First-principles data

Task: estimate the r²SCAN+rVV10 result for Cu_Al in Al4Sb3As in P-43m (an ordered alloy) (remark: this charge state isn't settled).
Answer: distance from the Cu atom to its nearest neighbour, As (charge 0) 2.37 Å and displacement of the Cu atom from the lattice site (charge 0) 0.15 Å